We ran r2SCAN+rVV10 on Ag_6/H:Si(100)-(2×1), each dimer atom singly H-capped (lowest form found, unreacted with the surface) (remark: this method missed its lab check; rests on an intact structure that is metastable against reacting with the surface) and found that its binding energy per atom relative to isolated adatoms (positive = bound) is 0.70 eV, its energy to remove one atom from the cluster as an isolated adatom is 0.80 eV, its formation energy per atom relative to the bulk metal is 1.28 eV, its E_b = (E_slab + n E_atom − E_cluster/slab)/n is 1.89 eV, its fragmentation energy, N → 4 + 2 atoms, both fragments adsorbed is 0.92 eV and its fragmentation energy, N → 3 + 3 atoms, both fragments adsorbed is 1.48 eV.
We ran r2SCAN+rVV10 on Ru_3 on single-layer MoS2 (lowest form found, unreacted with the surface) (remark: this method missed its lab check) and found that its binding energy per atom relative to isolated adatoms (positive = bound) is 0.83 eV, its formation energy per atom relative to the bulk metal is 3.00 eV and its E_b = (E_slab + n E_atom − E_cluster/slab)/n is 3.67 eV.
We ran RPBE on Cu(100)-supported Pt6 cluster (lowest form found, unreacted with the surface) (remark: the same calculation in r2SCAN+rVV10 missed its lab check; a larger cell may hold a lower, longer shape; rests on an intact structure that is metastable against reacting with the surface) and found that its binding energy per atom relative to isolated adatoms (positive = bound) is 0.23 eV, its energy to remove one atom from the cluster as an isolated adatom is 0.07 eV, its formation energy per atom relative to the bulk metal is 0.21 eV, its E_b = (E_slab + n E_atom − E_cluster/slab)/n is 4.61 eV, its fragmentation energy, N → 4 + 2 atoms, both fragments adsorbed is 0.50 eV and its fragmentation energy, N → 3 + 3 atoms, both fragments adsorbed is -0.02 eV.
When the Ta_6 cluster on a 1T-HfS2 monolayer (lowest form found, unreacted with the surface) is calculated with r2SCAN+rVV10 (remark: this method missed its lab check; rests on an intact structure that is metastable against reacting with the surface), the binding energy per atom relative to isolated adatoms (positive = bound) is 0.82 eV, the formation energy per atom relative to the bulk metal is 2.31 eV, the E_b = (E_slab + n E_atom − E_cluster/slab)/n is 6.00 eV and the fragmentation energy, N → 4 + 2 atoms, both fragments adsorbed is 3.90 eV.
When an adsorbed platinum cluster of 4 atoms on the clean Ti-terminated TiN(111) surface (lowest form found, unreacted with the surface) is calculated with PBEsol (remark: the same calculation in r2SCAN+rVV10 missed its lab check; includes a change of the slab's own moment; a larger cell may hold a lower, longer shape; the slab's magnetism may be an artefact), the binding energy per atom relative to isolated adatoms (positive = bound) is 0.13 eV, the energy to remove one atom from the cluster as an isolated adatom is 0.21 eV, the formation energy per atom relative to the bulk metal is -1.11 eV and the fragmentation energy, N → 2 + 2 atoms, both fragments adsorbed is 0.35 eV.
We ran RPBE on Ru(0001)-supported Nb6 cluster (lowest form found, unreacted with the surface) (remark: the same calculation in r2SCAN+rVV10 missed its lab check; a larger cell may hold a lower, longer shape) and found that its binding energy per atom relative to isolated adatoms (positive = bound) is -0.17 eV, its energy to remove one atom from the cluster as an isolated adatom is -0.28 eV, its formation energy per atom relative to the bulk metal is 0.17 eV, its E_b = (E_slab + n E_atom − E_cluster/slab)/n is 6.22 eV, its fragmentation energy, N → 4 + 2 atoms, both fragments adsorbed is -0.33 eV and its fragmentation energy, N → 3 + 3 atoms, both fragments adsorbed is -0.59 eV.
We ran PBEsol on a 6-atom Zn cluster on monolayer WSe2 (lowest form found, unreacted with the surface) (remark: the same calculation in r2SCAN+rVV10 missed its lab check; a larger cell may hold a lower, longer shape) and found that its binding energy per atom relative to isolated adatoms (positive = bound) is 0.42 eV, its energy to remove one atom from the cluster as an isolated adatom is 0.77 eV, its formation energy per atom relative to the bulk metal is 1.02 eV, its E_b = (E_slab + n E_atom − E_cluster/slab)/n is 0.56 eV, its fragmentation energy, N → 4 + 2 atoms, both fragments adsorbed is 0.91 eV and its fragmentation energy, N → 3 + 3 atoms, both fragments adsorbed is 0.84 eV.
We ran PBEsol on Ta_5 on clean TiC(100) (lowest form found, unreacted with the surface) (remark: the same calculation in r2SCAN+rVV10 missed its lab check; rests on an intact structure that is metastable against reacting with the surface) and found that its binding energy per atom relative to isolated adatoms (positive = bound) is 1.04 eV, its energy to remove one atom from the cluster as an isolated adatom is 0.92 eV, its formation energy per atom relative to the bulk metal is 1.54 eV, its E_b = (E_slab + n E_atom − E_cluster/slab)/n is 7.39 eV and its fragmentation energy, N → 3 + 2 atoms, both fragments adsorbed is 2.19 eV.
When a 3-atom Ru cluster on α-cristobalite SiO2(101) with 4.9 Si-CH3 per nm² (lowest form found, unreacted with the surface) is calculated with r2SCAN+rVV10 (remark: this method missed its lab check; rests on an intact structure that is metastable against reacting with the surface), the binding energy per atom relative to isolated adatoms (positive = bound) is 1.79 eV, the formation energy per atom relative to the bulk metal is 4.08 eV and the E_b = (E_slab + n E_atom − E_cluster/slab)/n is 2.59 eV.
When a supported Sb_3 cluster on bare c-TaN(100) with a distorted substrate (lowest form found, unreacted with the surface) is calculated with PBEsol (remark: the same calculation in r2SCAN+rVV10 missed its lab check; a soft, vacancy-free slab, unlike the real crystal), the binding energy per atom relative to isolated adatoms (positive = bound) is 0.30 eV, the energy to remove one atom from the cluster as an isolated adatom is 0.42 eV and the E_b = (E_slab + n E_atom − E_cluster/slab)/n is 3.54 eV.
When a 4-atom Au cluster on bare α-Al2O3(0001) (lowest form found, unreacted with the surface) is calculated with r2SCAN+rVV10 (remark: this method missed its lab check; the flat form isn't level), the binding energy per atom relative to isolated adatoms (positive = bound) is 1.32 eV, the energy to remove one atom from the cluster as an isolated adatom is 1.86 eV, the formation energy per atom relative to the bulk metal is 1.28 eV, the E_b = (E_slab + n E_atom − E_cluster/slab)/n is 2.54 eV and the fragmentation energy, N → 2 + 2 atoms, both fragments adsorbed is 0.99 eV.
We ran r2SCAN+rVV10 on a 2-atom Nb cluster on monolayer h-BN (lowest form found, unreacted with the surface) (remark: this method missed its lab check) and found that its binding energy per atom relative to isolated adatoms (positive = bound) is 1.55 eV, its energy to remove one atom from the cluster as an isolated adatom is 3.10 eV, its formation energy per atom relative to the bulk metal is 4.28 eV and its E_b = (E_slab + n E_atom − E_cluster/slab)/n is 2.48 eV.